DFT results

Q: What does MACE-MPA-0 (machine-learned potential) give for CrFe$_3$S$_4$ (space group P$\bar{4}$3m, #215)?
A: The lowest optical phonon frequency at Γ (imaginary shown as negative) is 74.77 cm⁻¹.